With HSE06, we obtain for a vanadium substitutional on Al in zinc blende AlAs [F$\bar{4}$3m] a zero-phonon line for hole capture in charge state -1 of 1.70 eV, a lattice reorganization energy λ (h⁺ capture, initial q = -1) of 0.21 eV, an average phonon energy ⟨ħω⟩ for hole trapping at a defect of charge -1 of 36 meV, a S (Huang–Rhys, lower bound) for h⁺ capture at q = -1 of 5.8, a classical hole capture barrier (q = -1) of 2.67 eV and a vertical emission energy for radiative hole capture by the -1 state of 1.49 eV.

With r²SCAN with HSE06 band edges, we obtain for a Cu self-interstitial (Cu$_{i}$) in chalcopyrite AlCuS$_{2}$ (growth conditions most conducive to defect formation) (remark: further charges may be stable) a defect formation energy at the valence band maximum (q = +1) of 0.44 eV, a defect formation energy at the valence band maximum (q = 0) of 2.95 eV and a defect formation energy at the valence band maximum (q = -1) of 5.37 eV.

With r²SCAN, we obtain for tetragonal Ag$_{2}$Ca$_{5}$Ga (101) [I4/mcm] (outermost layer half a layer of Ca, subsurface Ca and Ag) a mean of the two principal surface stresses (tension positive) of 0.6 N/m.

With r²SCAN with HSE06 band edges, we obtain for interstitial H in CdZn4S5 [P3m1] (in the growth that favours it most) a defect formation energy at the valence band maximum (q = +1) of 0.62 eV and a defect formation energy at the valence band maximum (q = -1) of 3.77 eV.